Simulation summary

At the r2SCAN shifted to the HSE06 gap level, Rb₆CuF₁₂ in R3̄, #148 shows a birefringence at long wavelengths of 0.049, a birefringence at 589 nm of 0.065 and a Abbe number of 21.